First-principles data

Within r2SCAN meta-GGA, intermetallic Pt4In7Fe (space group Immm, #71) (dopants close together) is found to have a shortest Fe···Fe pair distance d_min of 3.188 Å.
Pd substituting for Ir in Ti2Ir2Au (space group P4/mbm) (1 in 12) was studied in HSE06 hybrid DFT (remark: doubtful: it includes the strain energy of another functional's geometry), where its ΔE_sub equals 0.32 eV.
Within r2SCAN meta-GGA, a (10-10)-oriented surface of yttrium nickel aluminum germanide (Y3NiAl3Ge2) (space group P-62m, #189) (6.0 Å thick film) is found to have a γ_surf of 1.23 J m-2.
Within DFT (PBEsol), KGeF2Cl (space group P21/m, #11) (remark: doubtful) is found to have a conduction-band effective mass of 3.21 m0.